Relaxed structures from a DFT study of Cd on Ga's site next to F on N's site in GaN (P63mc)

They can include metastable forms and reference structures, such as a clean host or a free molecule. Learned potentials proposed many of the starting structures, and made any amorphous part.

A periodic cell (CdFGa77N77, charge +1), relaxed in HSE06:
156
Lattice="11.1469 -2.7582 5.178 -1.5924 -8.2745 10.356 6.3697 -5.5163 -10.356" pbc="T T T"
N 7.964 -6.436 -8.402
Ga 6.346 -7.353 -7.754
N 9.542 -7.357 -5.81
N 12.694 -7.361 -5.819
N 6.366 -7.347 -5.815
N 4.763 -4.609 -5.778
Ga 6.376 -9.185 -5.192
Ga 4.769 -6.442 -5.164
Ga 7.958 -6.44 -5.161
Ga 11.13 -6.437 -5.172
N 6.386 -9.182 -3.25
N 9.556 -9.194 -3.225
N 12.736 -9.194 -3.23
N 15.917 -9.196 -3.225
N 4.775 -6.443 -3.216
N 7.964 -6.436 -3.218
N 11.145 -6.437 -3.224
N 3.179 -3.678 -3.216
N 6.369 -3.679 -3.229
Ga 4.777 -10.059 -2.613
Ga 7.96 -10.094 -2.604
Ga 11.15 -10.111 -2.593
Ga 14.324 -10.115 -2.592
Ga 9.555 -7.351 -2.589
Ga 12.74 -7.356 -2.592
Ga 6.373 -7.348 -2.583
Ga 4.782 -4.601 -2.597
Ga 7.961 -4.594 -2.594
Ga 15.913 -7.366 -2.548
F 6.615 -13.01 -0.723
N 4.795 -9.899 -0.719
N 7.958 -10.107 -0.643
N 11.145 -10.113 -0.637
N 14.327 -10.11 -0.642
N 12.737 -7.354 -0.637
N 3.165 -7.313 -0.636
N 6.395 -7.317 -0.635
N 9.556 -7.347 -0.637
N 4.789 -4.597 -0.643
N 7.967 -4.584 -0.644
N 11.147 -4.602 -0.643
N 3.2 -1.853 -0.64
Cd 4.639 -11.873 0.044
Ga 11.191 -11.946 0.003
Ga 14.329 -11.943 -0.011
Ga 9.573 -9.165 0.001
Ga 12.741 -9.189 -0.001
Ga 3.18 -9.15 -0.01
Ga 6.371 -9.144 0.008
Ga 4.783 -6.435 -0.006
Ga 7.971 -6.413 0.001
Ga 11.15 -6.437 -0.002
Ga 14.327 -6.443 0.008
Ga 3.205 -3.715 -0.002
Ga 6.376 -3.676 -0.003
Ga 8.182 -11.836 0.08
Ga 1.598 -1.166 0.077
N 14.315 -11.941 1.931
N 3.193 -9.196 1.949
N 4.778 -6.436 1.948
N 3.187 -3.676 1.947
N 6.369 -3.678 1.949
N 9.551 -3.695 1.927
N 9.548 -14.708 1.954
N 7.965 -11.956 1.957
N 11.145 -11.951 1.952
N 6.37 -9.193 1.958
N 9.55 -9.199 1.951
N 12.732 -9.19 1.951
N 1.588 -6.433 1.961
N 7.962 -6.438 1.952
N 11.144 -6.438 1.953
N 4.79 -11.962 2.166
Ga 6.376 -12.875 2.635
Ga 9.573 -12.881 2.612
Ga 12.744 -12.873 2.589
Ga 4.781 -10.103 2.63
Ga 7.954 -10.096 2.609
Ga 11.147 -10.112 2.593
Ga 14.323 -10.108 2.592
Ga 3.189 -7.358 2.58
Ga 6.369 -7.352 2.59
Ga 9.548 -7.356 2.586
Ga 12.735 -7.357 2.591
Ga 1.593 -4.592 2.58
Ga 4.781 -4.601 2.587
Ga 7.957 -4.603 2.588
Ga 11.128 -4.603 2.571
Ga 3.199 -1.849 2.608
Ga 6.367 -1.842 2.59
N 14.153 -15.748 4.456
N 12.745 -12.874 4.542
N 1.601 -10.121 4.538
N 11.144 -10.113 4.545
N 3.188 -7.358 4.537
N 6.362 -7.368 4.541
N 9.546 -7.365 4.539
N 12.731 -7.342 4.546
N 1.596 -4.588 4.531
N 4.77 -4.603 4.538
N 7.936 -4.636 4.538
N 11.135 -4.591 4.532
N 6.391 -12.883 4.574
N 9.558 -12.87 4.551
N 4.775 -10.101 4.579
N 7.959 -10.117 4.551
Ga 1.616 -6.419 5.136
Ga 12.696 -14.728 5.168
Ga 4.777 -11.956 5.168
Ga 7.97 -11.952 5.196
Ga 11.156 -11.952 5.183
Ga 3.183 -9.193 5.183
Ga 6.367 -9.196 5.192
Ga 9.553 -9.202 5.183
Ga 12.726 -9.183 5.183
Ga 7.946 -6.454 5.177
Ga 11.124 -6.46 5.177
Ga 4.78 -6.438 5.172
Ga 3.189 -3.677 5.177
Ga 6.361 -3.683 5.171
Ga 9.505 -3.7 5.181
N 12.741 -14.718 7.127
N 11.153 -11.952 7.139
N 7.967 -11.949 7.141
N 3.178 -9.191 7.139
N 6.37 -9.195 7.14
N 9.557 -9.194 7.138
N 1.607 -6.426 7.122
N 4.776 -6.435 7.127
N 7.96 -6.439 7.129
N 11.145 -6.428 7.126
Ga 0.001 -7.355 7.457
Ga 9.557 -12.875 7.76
Ga 12.752 -12.88 7.756
Ga 1.601 -10.124 7.759
Ga 4.778 -10.12 7.759
Ga 7.962 -10.112 7.767
Ga 11.147 -10.114 7.77
Ga 3.2 -7.358 7.757
Ga 6.371 -7.356 7.759
Ga 9.551 -7.352 7.761
N 4.771 -10.112 9.713
N 7.959 -10.109 9.72
N 11.145 -10.111 9.748
N 3.21 -7.359 9.716
N 6.378 -7.356 9.707
N 9.557 -7.345 9.715
Ga 7.963 -11.954 10.339
Ga 11.15 -11.981 10.314
Ga 6.361 -9.191 10.343
Ga 9.531 -9.176 10.33
Ga 3.198 -9.201 10.367
N 11.145 -11.969 12.301
N 6.35 -9.185 12.285
N 9.537 -9.182 12.324
Ga 7.916 -10.138 12.919

A periodic cell (CdFGa77N77, charge -1), relaxed in HSE06:
156
Lattice="11.1469 -2.7582 5.178 -1.5924 -8.2745 10.356 6.3697 -5.5163 -10.356" pbc="T T T"
N 7.968 -6.438 -8.404
Ga 6.371 -7.359 -7.779
N 6.37 -7.354 -5.831
N 9.563 -7.362 -5.827
N 12.737 -7.34 -5.778
N 4.751 -4.6 -5.845
Ga 6.375 -9.184 -5.172
Ga 9.55 -9.194 -5.16
Ga 7.967 -6.457 -5.231
Ga 4.774 -6.437 -5.198
Ga 11.145 -6.432 -5.179
N 4.777 -6.452 -3.258
N 7.964 -6.433 -3.259
N 3.16 -3.67 -3.256
N 6.311 -3.664 -3.317
N 6.377 -9.175 -3.22
N 9.548 -9.18 -3.211
N 12.735 -9.195 -3.227
N 15.927 -9.197 -3.22
N 11.137 -6.433 -3.228
Ga 7.972 -4.555 -2.998
Ga 4.785 -10.1 -2.584
Ga 7.96 -10.106 -2.581
Ga 11.145 -10.113 -2.589
Ga 14.325 -10.118 -2.599
Ga 12.73 -7.359 -2.598
Ga 15.914 -7.358 -2.609
Ga 6.368 -7.333 -2.568
Ga 9.549 -7.342 -2.564
Ga 4.743 -4.612 -2.625
F 8.133 -3.639 -1.372
N 4.604 -4.705 -0.73
N 11.139 -4.591 -0.656
N 6.37 -12.872 -0.633
N 4.783 -10.11 -0.633
N 7.956 -10.103 -0.632
N 11.145 -10.109 -0.638
N 14.33 -10.105 -0.645
N 3.16 -7.389 -0.642
N 12.722 -7.351 -0.646
N 6.38 -7.335 -0.628
N 9.539 -7.349 -0.626
N 3.183 -1.842 -0.643
Ga 11.151 -11.952 -0.016
Ga 4.78 -11.948 -0.006
Ga 7.956 -11.937 -0.003
Ga 14.338 -11.941 -0.002
Ga 6.376 -9.161 -0.007
Ga 9.55 -9.177 -0.006
Ga 12.735 -9.19 -0.007
Ga 4.756 -6.459 -0.012
Ga 11.124 -6.435 -0.004
Ga 14.31 -6.432 -0.019
Ga 7.978 -6.256 0.048
Ga 3.167 -3.694 -0.017
Ga 1.602 -0.923 -0.004
Cd 6.415 -3.822 0.054
Ga 9.576 -3.693 0.053
N 9.56 -14.717 1.945
N 4.775 -11.952 1.95
N 11.157 -11.951 1.938
N 3.18 -9.195 1.945
N 6.365 -9.189 1.943
N 9.566 -9.196 1.945
N 12.741 -9.192 1.947
N 1.591 -6.435 1.949
N 3.186 -3.687 1.948
N 14.337 -11.951 1.951
N 7.963 -11.948 1.953
N 7.964 -6.469 2.038
N 4.771 -6.44 1.955
N 11.139 -6.433 1.952
N 9.559 -3.673 1.997
N 6.375 -3.689 2.215
Ga 6.37 -12.872 2.572
Ga 9.569 -12.88 2.553
Ga 12.745 -12.875 2.579
Ga 4.777 -10.103 2.566
Ga 7.964 -10.094 2.56
Ga 11.15 -10.117 2.58
Ga 14.333 -10.113 2.586
Ga 3.184 -7.354 2.584
Ga 6.363 -7.356 2.603
Ga 9.554 -7.366 2.605
Ga 12.731 -7.353 2.586
Ga 1.595 -4.597 2.588
Ga 4.768 -4.609 2.633
Ga 7.971 -4.625 2.649
Ga 11.154 -4.602 2.603
Ga 3.199 -1.849 2.571
Ga 6.375 -1.838 2.617
N 6.368 -12.864 4.537
N 9.581 -12.883 4.497
N 12.74 -12.881 4.534
N 1.585 -10.108 4.531
N 4.771 -10.093 4.513
N 7.966 -10.087 4.503
N 11.142 -10.119 4.536
N 3.18 -7.353 4.539
N 12.702 -7.358 4.537
N 1.592 -4.591 4.545
N 14.332 -15.627 4.554
N 6.356 -7.359 4.562
N 9.554 -7.363 4.561
N 4.754 -4.613 4.59
N 7.982 -4.611 4.604
N 11.152 -4.598 4.553
Ga 4.731 -11.929 5.103
Ga 8.012 -11.926 5.07
Ga 12.736 -14.709 5.183
Ga 11.155 -11.955 5.165
Ga 14.326 -11.965 5.171
Ga 3.177 -9.188 5.171
Ga 6.372 -9.198 5.177
Ga 9.557 -9.196 5.183
Ga 12.737 -9.196 5.169
Ga 7.959 -6.451 5.192
Ga 1.597 -6.431 5.181
Ga 4.77 -6.447 5.201
Ga 11.135 -6.439 5.185
Ga 6.368 -3.682 5.162
Ga 9.562 -3.678 5.188
N 8.038 -11.931 6.988
N 12.733 -14.708 7.132
N 11.155 -11.95 7.121
N 3.175 -9.189 7.114
N 6.386 -9.212 7.123
N 9.558 -9.196 7.136
N 1.592 -6.428 7.133
N 7.962 -6.447 7.145
N 11.146 -6.438 7.136
N 4.776 -6.445 7.15
Ga 9.557 -12.867 7.739
Ga 12.739 -12.87 7.761
Ga 1.594 -10.116 7.759
Ga 4.776 -10.109 7.775
Ga 7.97 -10.135 7.785
Ga 11.149 -10.112 7.766
Ga 0.003 -7.352 7.77
Ga 3.18 -7.36 7.777
Ga 6.372 -7.373 7.776
Ga 9.556 -7.359 7.775
N 11.157 -10.106 9.721
N 4.773 -9.973 9.676
N 3.166 -7.329 9.724
N 6.389 -7.336 9.723
N 9.568 -7.339 9.727
N 8.017 -10.092 9.756
Ga 3.196 -9.186 10.342
Ga 6.373 -9.191 10.346
Ga 11.144 -11.944 10.351
Ga 9.574 -9.173 10.372
N 11.143 -11.948 12.305
N 6.372 -9.194 12.313
N 9.565 -9.182 12.325
Ga 7.962 -10.101 12.954

A periodic cell (CdFGa77N77, charge +1), relaxed in DD-r2SCAN (18.4% exact exchange):
156
Lattice="11.0986 -2.7462 5.1569 -1.5855 -8.2385 10.3138 6.342 -5.4924 -10.3138" pbc="T T T"
N 7.93 -6.407 -8.37
Ga 6.319 -7.319 -7.722
N 6.339 -7.314 -5.792
N 9.501 -7.325 -5.787
N 12.64 -7.329 -5.795
N 4.742 -4.589 -5.755
Ga 6.349 -9.144 -5.17
Ga 11.082 -6.409 -5.15
Ga 4.748 -6.414 -5.143
Ga 7.924 -6.412 -5.139
N 9.515 -9.154 -3.211
N 12.681 -9.154 -3.217
N 15.848 -9.156 -3.213
N 6.358 -9.142 -3.237
N 4.754 -6.415 -3.203
N 7.93 -6.408 -3.205
N 11.097 -6.409 -3.21
N 3.166 -3.663 -3.203
N 6.342 -3.663 -3.216
Ga 7.926 -10.05 -2.593
Ga 11.101 -10.067 -2.582
Ga 14.262 -10.071 -2.581
Ga 4.756 -10.014 -2.602
Ga 6.345 -7.316 -2.572
Ga 9.514 -7.319 -2.578
Ga 12.685 -7.324 -2.581
Ga 4.761 -4.581 -2.586
Ga 7.927 -4.574 -2.583
Ga 15.844 -7.334 -2.538
N 4.775 -9.854 -0.717
N 7.922 -10.065 -0.641
N 11.096 -10.069 -0.634
N 14.265 -10.066 -0.639
N 3.152 -7.282 -0.633
N 6.367 -7.285 -0.633
N 9.515 -7.315 -0.634
N 12.682 -7.322 -0.634
N 4.768 -4.577 -0.64
N 7.933 -4.563 -0.641
N 11.1 -4.582 -0.64
N 3.186 -1.844 -0.637
Ga 11.142 -11.895 0.003
Ga 14.267 -11.891 -0.011
Cd 4.635 -11.83 0.038
Ga 3.166 -9.111 -0.009
Ga 6.344 -9.103 0.008
Ga 9.531 -9.127 0.002
Ga 12.686 -9.15 0
Ga 4.762 -6.407 -0.006
Ga 7.937 -6.384 0.002
Ga 11.102 -6.41 -0.002
Ga 14.266 -6.415 0.008
Ga 3.191 -3.698 -0.002
Ga 6.349 -3.66 -0.002
Ga 8.143 -11.787 0.078
Ga 1.592 -1.156 0.075
N 9.507 -14.644 1.946
N 7.93 -11.905 1.948
N 11.096 -11.899 1.944
N 14.253 -11.889 1.922
N 3.179 -9.156 1.942
N 6.343 -9.153 1.95
N 9.508 -9.159 1.943
N 12.677 -9.15 1.943
N 4.757 -6.408 1.94
N 7.928 -6.41 1.944
N 11.096 -6.41 1.945
N 3.173 -3.659 1.939
N 6.341 -3.661 1.941
N 9.51 -3.679 1.919
N 1.582 -6.405 1.953
N 4.769 -11.91 2.157
Ga 6.349 -12.819 2.626
Ga 9.532 -12.825 2.602
Ga 12.688 -12.817 2.579
Ga 4.76 -10.059 2.619
Ga 7.919 -10.052 2.598
Ga 11.098 -10.068 2.583
Ga 14.261 -10.064 2.582
Ga 3.175 -7.326 2.57
Ga 6.341 -7.32 2.579
Ga 9.507 -7.325 2.576
Ga 12.68 -7.325 2.581
Ga 1.586 -4.571 2.57
Ga 4.76 -4.581 2.577
Ga 7.922 -4.583 2.578
Ga 11.08 -4.583 2.561
Ga 3.186 -1.84 2.597
Ga 6.34 -1.834 2.58
N 14.091 -15.68 4.437
N 9.517 -12.813 4.533
N 12.69 -12.818 4.523
N 1.594 -10.077 4.521
N 7.925 -10.073 4.532
N 11.096 -10.069 4.526
N 3.174 -7.326 4.519
N 6.334 -7.336 4.523
N 9.505 -7.333 4.521
N 12.676 -7.309 4.527
N 1.589 -4.568 4.513
N 4.749 -4.582 4.52
N 7.901 -4.617 4.519
N 11.087 -4.57 4.514
N 6.364 -12.827 4.557
N 4.754 -10.058 4.56
Ga 12.642 -14.663 5.147
Ga 4.756 -11.905 5.147
Ga 1.609 -6.391 5.116
Ga 7.936 -11.9 5.176
Ga 11.108 -11.9 5.162
Ga 3.169 -9.153 5.162
Ga 6.339 -9.156 5.171
Ga 9.512 -9.162 5.163
Ga 12.671 -9.143 5.163
Ga 4.76 -6.41 5.151
Ga 7.912 -6.427 5.157
Ga 11.076 -6.431 5.156
Ga 3.175 -3.661 5.157
Ga 6.334 -3.667 5.15
Ga 9.463 -3.685 5.16
N 12.686 -14.653 7.098
N 7.933 -11.897 7.113
N 11.105 -11.9 7.11
N 3.164 -9.151 7.11
N 6.343 -9.155 7.11
N 9.516 -9.153 7.109
N 1.6 -6.398 7.094
N 4.756 -6.407 7.098
N 7.926 -6.411 7.1
N 11.097 -6.399 7.098
Ga 0.002 -7.324 7.434
Ga 9.516 -12.819 7.73
Ga 12.696 -12.824 7.725
Ga 1.595 -10.08 7.728
Ga 4.758 -10.076 7.728
Ga 7.928 -10.068 7.736
Ga 11.099 -10.07 7.74
Ga 3.187 -7.326 7.726
Ga 6.344 -7.324 7.728
Ga 9.51 -7.32 7.731
F 0.247 -7.463 9.59
N 4.751 -10.068 9.673
N 7.925 -10.065 9.681
N 11.097 -10.067 9.708
N 3.195 -7.328 9.676
N 6.35 -7.324 9.667
N 9.516 -7.313 9.677
Ga 7.929 -11.901 10.298
Ga 11.102 -11.928 10.274
Ga 3.184 -9.161 10.325
Ga 6.333 -9.151 10.301
Ga 9.491 -9.136 10.29
N 6.323 -9.145 12.234
N 11.097 -11.916 12.252
N 9.497 -9.142 12.277
Ga 7.881 -10.093 12.867

A periodic cell (CdFGa77N77, charge -1), relaxed in DD-r2SCAN (18.4% exact exchange):
156
Lattice="11.0986 -2.7462 5.1569 -1.5855 -8.2385 10.3138 6.342 -5.4924 -10.3138" pbc="T T T"
N 7.934 -6.411 -8.368
Ga 6.344 -7.327 -7.744
N 6.343 -7.322 -5.804
N 9.521 -7.33 -5.801
N 12.682 -7.309 -5.753
N 4.731 -4.581 -5.819
Ga 4.754 -6.41 -5.174
Ga 7.933 -6.429 -5.206
Ga 11.098 -6.405 -5.156
Ga 9.509 -9.154 -5.137
Ga 6.348 -9.145 -5.148
N 6.283 -3.649 -3.301
N 12.68 -9.156 -3.212
N 15.858 -9.157 -3.204
N 6.35 -9.135 -3.204
N 9.507 -9.141 -3.196
N 4.757 -6.424 -3.242
N 7.93 -6.404 -3.242
N 11.089 -6.406 -3.212
N 3.146 -3.654 -3.241
Ga 7.939 -4.533 -2.983
Ga 4.765 -10.056 -2.57
Ga 7.926 -10.062 -2.568
Ga 11.097 -10.07 -2.576
Ga 14.263 -10.075 -2.585
Ga 6.342 -7.301 -2.554
Ga 9.508 -7.31 -2.55
Ga 12.675 -7.327 -2.585
Ga 15.845 -7.326 -2.596
Ga 4.722 -4.593 -2.612
F 8.098 -3.606 -1.376
N 4.585 -4.685 -0.725
N 11.088 -4.571 -0.652
N 6.343 -12.817 -0.628
N 4.764 -10.065 -0.628
N 7.922 -10.06 -0.627
N 11.097 -10.065 -0.633
N 14.268 -10.062 -0.641
N 3.147 -7.358 -0.638
N 6.354 -7.302 -0.622
N 9.498 -7.317 -0.621
N 12.667 -7.32 -0.642
N 3.169 -1.834 -0.638
Ga 4.76 -11.896 -0.003
Ga 7.922 -11.886 0
Ga 11.103 -11.901 -0.013
Ga 14.277 -11.89 0.001
Ga 12.68 -9.151 -0.004
Ga 6.35 -9.121 -0.004
Ga 9.508 -9.138 -0.003
Ga 4.736 -6.431 -0.009
Ga 11.077 -6.408 -0.002
Ga 14.248 -6.404 -0.016
Ga 7.946 -6.227 0.05
Cd 6.403 -3.817 0.05
Ga 3.155 -3.678 -0.014
Ga 1.595 -0.919 -0.001
Ga 9.525 -3.683 0.051
N 9.518 -14.654 1.939
N 4.754 -11.9 1.944
N 7.929 -11.896 1.947
N 11.11 -11.9 1.933
N 14.275 -11.9 1.945
N 3.166 -9.155 1.94
N 9.525 -9.157 1.94
N 12.686 -9.153 1.942
N 6.338 -9.15 1.938
N 1.585 -6.407 1.943
N 4.751 -6.412 1.949
N 11.091 -6.405 1.946
N 3.172 -3.671 1.942
N 7.93 -6.441 2.031
N 9.516 -3.658 1.989
N 6.348 -3.674 2.208
Ga 9.529 -12.825 2.545
Ga 6.343 -12.816 2.564
Ga 12.69 -12.819 2.571
Ga 4.757 -10.059 2.558
Ga 7.93 -10.051 2.553
Ga 11.102 -10.073 2.573
Ga 14.271 -10.069 2.578
Ga 3.17 -7.322 2.577
Ga 6.336 -7.324 2.595
Ga 9.513 -7.334 2.597
Ga 12.676 -7.321 2.578
Ga 1.588 -4.577 2.58
Ga 4.748 -4.589 2.624
Ga 7.937 -4.606 2.644
Ga 11.105 -4.582 2.593
Ga 3.186 -1.842 2.564
Ga 6.348 -1.831 2.608
N 14.271 -15.56 4.536
N 6.341 -12.808 4.521
N 9.541 -12.828 4.48
N 12.685 -12.826 4.518
N 1.577 -10.064 4.515
N 11.094 -10.075 4.52
N 4.751 -10.05 4.497
N 7.932 -10.043 4.487
N 3.167 -7.322 4.523
N 6.33 -7.328 4.545
N 9.513 -7.332 4.544
N 12.647 -7.326 4.521
N 1.585 -4.572 4.529
N 11.104 -4.578 4.535
N 4.734 -4.594 4.573
N 7.948 -4.592 4.589
Ga 4.711 -11.877 5.085
Ga 7.978 -11.874 5.05
Ga 11.108 -11.904 5.146
Ga 6.34 -3.666 5.144
Ga 12.681 -14.646 5.164
Ga 14.264 -11.913 5.152
Ga 6.344 -9.159 5.159
Ga 9.516 -9.156 5.165
Ga 12.682 -9.156 5.15
Ga 3.162 -9.149 5.153
Ga 1.591 -6.403 5.162
Ga 4.749 -6.42 5.182
Ga 7.925 -6.424 5.175
Ga 11.087 -6.411 5.166
Ga 9.521 -3.662 5.17
N 8.006 -11.88 6.96
N 12.678 -14.644 7.105
N 11.107 -11.899 7.094
N 6.358 -9.173 7.096
N 9.517 -9.157 7.11
N 3.161 -9.149 7.087
N 1.586 -6.401 7.106
N 4.755 -6.418 7.123
N 7.928 -6.42 7.118
N 11.098 -6.41 7.109
Ga 9.517 -12.812 7.71
Ga 12.684 -12.814 7.732
Ga 1.587 -10.072 7.73
Ga 4.755 -10.066 7.746
Ga 11.101 -10.068 7.737
Ga 0.004 -7.321 7.742
Ga 3.167 -7.328 7.748
Ga 6.345 -7.342 7.747
Ga 9.515 -7.328 7.747
Ga 7.936 -10.092 7.757
N 4.753 -9.931 9.639
N 11.109 -10.063 9.683
N 7.983 -10.049 9.721
N 3.153 -7.298 9.687
N 6.362 -7.304 9.686
N 9.527 -7.308 9.69
Ga 11.093 -11.893 10.311
Ga 6.346 -9.151 10.306
Ga 3.182 -9.148 10.303
Ga 9.533 -9.134 10.334
N 11.094 -11.897 12.257
N 6.345 -9.154 12.265
N 9.524 -9.142 12.278
Ga 7.928 -10.058 12.902

A periodic cell (CdFGa77N77, charge +1), relaxed in r2SCAN:
156
Lattice="11.1433 -2.7573 5.1844 -1.5919 -8.2718 10.3687 6.3676 -5.5145 -10.3687" pbc="T T T"
N 7.962 -6.433 -8.413
Ga 6.344 -7.35 -7.762
N 9.539 -7.355 -5.819
N 12.691 -7.358 -5.827
N 6.365 -7.344 -5.823
N 4.761 -4.608 -5.787
Ga 6.374 -9.181 -5.197
Ga 4.767 -6.44 -5.169
Ga 7.956 -6.438 -5.166
Ga 11.127 -6.435 -5.177
N 6.384 -9.178 -3.255
N 9.553 -9.191 -3.23
N 12.732 -9.191 -3.235
N 15.911 -9.193 -3.23
N 4.773 -6.441 -3.221
N 7.962 -6.433 -3.223
N 11.142 -6.435 -3.229
N 3.179 -3.677 -3.221
N 6.367 -3.678 -3.234
Ga 4.776 -10.054 -2.615
Ga 7.958 -10.091 -2.606
Ga 11.146 -10.108 -2.595
Ga 14.319 -10.111 -2.594
Ga 12.736 -7.353 -2.594
Ga 15.908 -7.363 -2.551
Ga 6.371 -7.346 -2.585
Ga 9.552 -7.349 -2.591
Ga 4.78 -4.599 -2.598
Ga 7.959 -4.592 -2.596
N 4.794 -9.893 -0.722
N 7.954 -10.103 -0.646
N 11.142 -10.109 -0.639
N 14.323 -10.107 -0.643
N 12.733 -7.352 -0.639
N 3.165 -7.312 -0.637
N 6.393 -7.314 -0.637
N 9.553 -7.344 -0.639
N 4.788 -4.595 -0.644
N 7.965 -4.581 -0.646
N 11.144 -4.601 -0.645
N 3.2 -1.852 -0.641
Cd 4.654 -11.878 0.039
Ga 11.187 -11.942 0.005
Ga 14.325 -11.939 -0.01
Ga 9.57 -9.163 0.003
Ga 12.737 -9.186 0.001
Ga 3.179 -9.149 -0.008
Ga 6.369 -9.14 0.009
Ga 4.781 -6.433 -0.005
Ga 7.969 -6.41 0.003
Ga 11.147 -6.435 -0.001
Ga 14.323 -6.44 0.01
Ga 3.204 -3.714 0
Ga 6.374 -3.675 -0.001
Ga 8.177 -11.832 0.081
Ga 1.598 -1.163 0.077
N 14.311 -11.937 1.932
N 4.776 -6.434 1.95
N 3.186 -3.675 1.949
N 9.548 -3.694 1.928
N 9.546 -14.704 1.956
N 7.963 -11.952 1.959
N 11.142 -11.947 1.954
N 3.192 -9.193 1.951
N 6.368 -9.189 1.959
N 9.547 -9.195 1.953
N 12.728 -9.187 1.952
N 1.588 -6.431 1.962
N 7.96 -6.436 1.953
N 11.141 -6.436 1.955
N 6.367 -3.676 1.951
N 4.789 -11.958 2.169
Ga 6.375 -12.871 2.639
Ga 9.571 -12.877 2.616
Ga 12.74 -12.868 2.593
Ga 4.78 -10.1 2.634
Ga 7.951 -10.092 2.613
Ga 11.144 -10.108 2.597
Ga 14.319 -10.105 2.597
Ga 3.188 -7.355 2.584
Ga 9.546 -7.353 2.591
Ga 12.731 -7.354 2.595
Ga 6.367 -7.349 2.594
Ga 1.593 -4.591 2.585
Ga 4.779 -4.599 2.592
Ga 7.954 -4.601 2.593
Ga 11.124 -4.601 2.576
Ga 3.199 -1.848 2.612
Ga 6.366 -1.842 2.595
N 14.147 -15.744 4.46
N 12.742 -12.87 4.546
N 1.6 -10.118 4.543
N 11.14 -10.11 4.549
N 3.187 -7.356 4.542
N 6.36 -7.366 4.546
N 9.543 -7.362 4.544
N 1.595 -4.586 4.536
N 4.769 -4.601 4.543
N 7.933 -4.636 4.542
N 11.13 -4.589 4.536
N 6.39 -12.878 4.579
N 9.556 -12.865 4.556
N 4.773 -10.098 4.583
N 7.957 -10.114 4.555
N 12.728 -7.339 4.55
Ga 1.615 -6.418 5.144
Ga 12.694 -14.722 5.176
Ga 4.776 -11.953 5.175
Ga 7.968 -11.948 5.204
Ga 11.153 -11.948 5.19
Ga 3.182 -9.19 5.191
Ga 6.365 -9.193 5.199
Ga 9.55 -9.199 5.191
Ga 12.723 -9.18 5.191
Ga 7.944 -6.453 5.185
Ga 11.121 -6.458 5.185
Ga 4.778 -6.436 5.18
Ga 3.188 -3.676 5.185
Ga 6.36 -3.682 5.179
Ga 9.502 -3.699 5.188
N 12.738 -14.713 7.135
N 7.965 -11.945 7.149
N 11.15 -11.948 7.146
N 3.177 -9.188 7.147
N 6.368 -9.192 7.147
N 9.554 -9.19 7.145
N 1.606 -6.423 7.13
N 4.775 -6.433 7.135
N 7.958 -6.437 7.137
N 11.142 -6.426 7.135
Ga 0.001 -7.352 7.477
Ga 9.555 -12.87 7.771
Ga 12.747 -12.875 7.767
Ga 1.601 -10.12 7.771
Ga 4.777 -10.117 7.771
Ga 7.96 -10.108 7.778
Ga 11.144 -10.111 7.78
Ga 3.199 -7.356 7.768
Ga 6.369 -7.353 7.77
Ga 9.548 -7.35 7.773
F 0.248 -7.493 9.637
N 4.77 -10.109 9.724
N 7.957 -10.105 9.731
N 3.209 -7.357 9.727
N 6.376 -7.353 9.718
N 9.554 -7.343 9.727
N 11.142 -10.108 9.756
Ga 11.147 -11.976 10.329
Ga 9.53 -9.173 10.345
Ga 7.961 -11.949 10.353
Ga 3.197 -9.198 10.382
Ga 6.359 -9.188 10.357
N 11.142 -11.965 12.316
N 6.348 -9.182 12.299
N 9.533 -9.178 12.34
Ga 7.913 -10.134 12.936
